* Ra2P2S6 (P-3m1), (0001) surface: r²SCAN+rVV10 semilocal ionization energy 5.53 eV, semilocal EA 3.29 eV
* CaF14Mo2(0001) surface (No. 148): r²SCAN+U+rVV10 semilocal ionization energy 10.51 eV, semilocal EA 6.44 eV
* Rb2S4W(100) surface (No. 12), against: water: r²SCAN+rVV10 semilocal ionization energy 4.91 eV, semilocal EA 2.77 eV
* MgPdAl6V8O32 (R3), (0001) surface: r²SCAN+rVV10 semilocal ionization energy 9.20 eV, semilocal EA 7.29 eV
* Cs12F16HfSiTe2(100) surface (No. 123): r²SCAN+rVV10 (remark: the crystal distorts in a learned potential) semilocal ionization energy 2.04 eV, semilocal EA -0.67 eV
* CaHfO4Rb2(001) surface (No. 57): r²SCAN+rVV10 semilocal ionization energy 1.46 eV, semilocal EA -3.01 eV
* O6SeZn3(11-20) surface (No. 148): r²SCAN+rVV10 (remark: about 0.9 eV more on a face of like energy) semilocal ionization energy 6.52 eV, semilocal EA 4.82 eV
* CrO8ReTl(0001) surface (No. 147): r²SCAN+rVV10 semilocal ionization energy 9.20 eV, semilocal EA 6.91 eV